DFT results

Crystal, Space group, Case, Theory, M_tot(with vacancy) − M_tot(pristine) [μ_B]
Cu3Ta4O12, "R32, #155", V_O^0 defect, r²SCAN, -2.01
Zr3Ag2Al, "P4/mmm, #123", V_Al^0 defect, r²SCAN, 0.00